Simulation summary

| formula | system | theory | remark | result |
|---|---|---|---|---|
| AlN | defect pair of aluminum-site hafnium and aluminum-site scandium, lowest formation energy configuration for each q | DD-r2SCAN | not checked against measurements | ΔV_rel (q = +1, E_F = E_V) 14.8 Å^3; Ω_rel for q = +1 with E_F at the conduction-band minimum 21.8 Å^3; strain derivative of the defect formation energy, dE_f/dε, for biaxial tension in the (001) plane, q = +1, E_F at the VBM -323 meV/%; strain sensitivity of the defect formation energy under [100] uniaxial tensile stress, signed minimum over orientations (q = +1, Fermi level at VBM) -120 meV/%; maximum strain derivative of the defect formation energy over orientations, uniaxial tension along [100], charge state +1, Fermi level at the VBM -113 meV/% |
| clean amorphous InGaZnO4 surface | one impact of a neutral 5 eV H atom, θ = 0°, aim point 0.1 Å from the topmost In atom, impact parameters 1.69 Å to O at the top and 0.10 Å to In at 1.2 Å below the top, T = 0 K, at peak force on the projectile | RPBE on r2SCAN geometries | not checked against measurements; one trajectory, not a mean; a learned potential made the glass | relative potential energy (reference: substrate at rest, projectile far from the surface) 5.11 eV |
| Ta-O bond-breaking step in wet etching of Ta2O5 (modeled by the TaO(OH)2-OTaO(OH)2 cluster) by liquid water | no extra explicit H2O, [etchant] = 1 M, hydrolytic pathway | r2SCAN-D4/SMD//B3LYP-D4 | this method missed its lab check; includes the metal's uptake of water; the metal may hold too few waters; forms with a further bridge, which can be much lower, were left out | ΔG(separated reactants → reactant complex) at 25 °C -16.6 kJ mol⁻¹; Gibbs free energy of activation for Ta–O bond cleavage at 25 °C relative to the separated reactants 29.7 kJ mol⁻¹; ΔG_PC relative to isolated reactants (T = 25 °C) 12.5 kJ mol⁻¹ |
| Al,H-codoped polar orthorhombic ZrO2 (Pca2₁) with Al on 3.12% of cation sites and H on 1.56% of anion sites | stress-free, one SQS (Zr31AlO63H), homogeneous switching, polar layers become spacers and spacers become polar | r2SCAN+rVV10 | - | mean distance moved by the anions relative to the cations 0.540 Å; path-averaged Z* per anion -1.96 e |
| GaAs | gallium-site gold, lowest formation energy configuration for each q | DFT-HSE06 | the spin is unsure | (0/-1) charge transition level above the VBM at -1.5% hydrostatic volume change 0.381 eV; (0/-1) charge transition level above the VBM at +1.5% hydrostatic volume change 0.378 eV; charge transition level ε(0/-1) relative to the VBM at -2% biaxial strain in the (001) plane, most favorable defect orientation 0.358 eV; charge transition level ε(0/-1) relative to the VBM at +2% biaxial strain in the (001) plane, most favorable defect orientation 0.182 eV; thermodynamic transition level (0/-1) relative to the valence band maximum, uniaxial stress along [110] giving -1% strain, energetically preferred orientation 0.296 eV; thermodynamic transition level (0/-1) relative to the valence band maximum, uniaxial stress along [110] giving +1% strain, energetically preferred orientation 0.366 eV |
| ligand substitution in aqueous medium ([TaO(OH)3(H2O)2] + C6H6O3 ⇄ [Ta(C6H5O3)(OH)4] + 2 H2O) | ligand, in any protonation state: maltolate | r2SCAN-D4/SMD//B3LYP-D4 with 12 explicit outer waters | not checked against measurements, and ωB97M-V/SMD's mean absolute error on binding constants is 2.5 log units | decadic logarithm of K_eq at 25 °C 7.4 |
| Si0.5Ge0.5(100)-(2×1), with one H on each dimer atom | N atom (in C6H18AlN3; bonded to 2 C and Al; one of 2 alike) of reacted Al(NMe2)3 (inserted into a surface Ge-Si bond), coverage 0.82 per nm² | HSE06 ΔSCF on r2SCAN+rVV10 geometries | not checked against measurements; one random arrangement of the alloy; other products may be lower | ΔE_B(N 1s) relative to N bonded to 2 C and Al in Al(NMe2)3(g) -1.38 eV |
| amorphous gallium zinc oxide with an atomic Ga:Zn ratio of 5:1 | O atom (bonded to 2 Ga and 1 Zn; 2.67 Å from the defect) at an O vacancy with one H 2.2 Å away (charge -1; as H on metal; the missing O was bonded to 2 Ga and 1 Zn; the metals nearest to the vacant site are Ga at 1.4 Å, Ga at 1.6 Å, Zn at 2.4 Å, Ga at 2.7 Å and Zn at 3.1 Å) | DFT-r2SCAN | such values missed their lab check; a learned potential made the glass; metals trap two of the electrons | nuclear quadrupole coupling constant C_Q of ¹⁷O 5.68 MHz; asymmetry parameter η of the electric field gradient tensor 0.24 |
| amorphous oxide with a metal composition of In:Ga:Zn = 1:1:4 | hydroxyl's O at interstitial H (charge -1; with two electrons trapped on metals) | LAK ΔSCF on r2SCAN geometries | a learned potential made the glass; without the cell's charged background, about 0.2 eV higher per unit of positive charge; most sites may ionize in a larger cell; some sites aren't minima in HSE06; some sites include a lasting rearrangement of the glass; most sites are probably less stable than at charge +1 | O 1s XPS binding-energy shift from the element's mean in the defect-free film (26-site average) 1.16 eV; ΔBE(O 1s) relative to the O mean in the defect-free film (min of 26 sites) 0.35 eV; O 1s BE shift vs. the defect-free film's O mean (highest of 26 sites) 2.43 eV; ΔBE(O 1s) vs. the defect-free film's O mean, avg. of the 5 sites bonded to 1 Ga + 2 Zn 1.46 eV; ΔBE(O 1s) vs. the defect-free film's O mean, avg. of the 3 sites bonded to 1 In + 1 Zn 0.76 eV; ΔBE(O 1s) vs. the defect-free film's O mean, avg. of the 4 sites bonded to 1 In + 2 Zn 0.81 eV |
| Si(100)-(2×1), with one Br on each dimer atom | one impact of a neutral 50 eV Ar atom, incident at 30° from the normal, on a line that passes 1.73 Å from Br 2.1 Å above the top and 1.54 Å from Si 1.2 Å below the top, slab at 0 K, depths below the host's highest atom, negative above it | r2SCAN molecular dynamics | the slab is thin for this impact; one trajectory, not a mean | instantaneous penetration depth of the projectile at 27.5 fs -1.57 Å; instantaneous penetration depth of the projectile at 32.3 fs -0.98 Å; instantaneous penetration depth of the projectile at 53.1 fs 1.44 Å; instantaneous penetration depth of the projectile at 222 fs 2.84 Å; instantaneous penetration depth of the projectile at 384 fs 4.65 Å; instantaneous penetration depth of the projectile at 555 fs 3.67 Å |
| amorphous indium zinc oxide with an atomic In:Zn ratio of 1:1 | O atom (bonded to 2 In and 2 Zn; 3.40 Å from the defect) at an O vacancy (charge 0; the missing O was bonded to 1 In and 3 Zn; nearest metals In at 1.5 Å, Zn at 1.9 Å, Zn at 2.2 Å, Zn at 2.9 Å and Zn at 3.3 Å) | DFT-r2SCAN | not checked against measurements; a learned potential made the glass; with the core hole its sign may differ | initial-state O 1s binding energy relative to the average for oxygen in the defect-free film 0.05 eV; O 1s binding energy shift in the initial-state approximation, relative to the same atom without the defect -0.26 eV |
| amorphous In-Ga-Zn oxide (In:Ga:Zn = 3:2:1) | In atom (neighbours O at 2.06, 2.13, 2.25 and 2.54 Å; H at 1.71 Å; nearest metal Zn at 3.05 Å; 1.71 Å from the defect) at an O vacancy with one H 2.8 Å away (charge -1; as H on metal; the missing O was bonded to 4 In; the metals nearest to the vacant site are In at 1.7 Å, In at 2.0 Å, In at 2.2 Å, In at 2.4 Å and Ga at 3.4 Å) | LAK on r2SCAN geometries | such values missed their lab check, which had only other elements; a learned potential made the glass; it may ionize in a larger cell; metals trap two of the electrons, and in HSE06 such forms are almost never as stable as charge +1 | nuclear quadrupole interaction constant C_Q(¹¹⁵In) -519 MHz; asymmetry parameter η of the electric field gradient tensor 0.36 |
| clean InAs(110) | neutral Si atom on In's site, 1.57 nm² cell | r2SCAN+rVV10 | this method missed its lab check; may include the trapping of the dopant's carrier | total-energy difference E_surface layer − E_6th layer -0.53 eV; energy change on moving the atom from the sixth layer to the second layer -0.35 eV; E(layer 3) − E(layer 6) -0.18 eV; segregation energy from layer 6 to layer 4, negative if favorable -0.03 eV |
| adsorbed 6-atom Fe cluster on hydroxylated monoclinic-phase HfO2(-111) carrying 2.3 terminal and 2.3 bridging OH per nm² | minimum-energy configuration found, non-reacted with the surface | DFT-PBEsol | the same calculation in r2SCAN+rVV10 missed its lab check; rests on an intact structure that is metastable against reacting with the surface | energy gain per atom on clustering of isolated adatoms (positive if clustering is favorable) 1.53 eV; detachment energy of one atom to an isolated adatom 1.77 eV; E_form per atom (vs. bulk metal) 1.98 eV; binding energy per atom relative to free atoms (positive = bound) 3.68 eV; dissociation energy into adsorbed 3-atom and 3-atom clusters 2.32 eV |
| monoclinic HfO2(001) slab confined between the (001) faces of two Ti3AlC electrodes | added Nb atom (bonded to 4 O at 1.92 to 2.69 Å and 1 Al at 2.65 Å; 2.2 Å into the monoclinic HfO2(001) from the electrode's outer plane) at Nb on Hf's site (2.2 Å into the monoclinic HfO2(001) from the electrode's outer plane) in a stack | DFT-r2SCAN | one small model of the interface; the stack's own moments are left out | ground-state Bader charge of Nb 1.23 e; core-hole-induced increase in on-site electron occupation for bands within about 1 eV of E_F 0.76 |
| the aqueous equilibrium [Ga(H2O)6]³⁺ + C10H8N2 ⇌ [Ga(C10H8N2)(H2O)4]³⁺ + 2 H2O | ligand, in any protonation state: 2,2′-bipyridine | LC-ωPBE-D3(BJ)/SMD//B3LYP-D4 with no outer waters | the same calculation in ωB97M-V/SMD missed its lab check; the method's mean absolute error on like measurements is 10.4 log units | log10 of the association constant at 25 °C 16.4 |